Task: estimate the r²SCAN result for the (001) surface of scheelite SmVO$_4$.
Answer: H$_2$ adsorption energy ΔE$_{ads}$ in the molecular state from r2SCAN -0.14 eV

Q: What does r²SCAN give for Tl$_2$GeF$_6$ in Fm$\bar{3}$m, No. 225?
A: The ρ is 6.39 g/cm3, the energy above the convex hull of competing phases is -52 meV/atom and the cohesive energy is 3.94 eV atom⁻¹.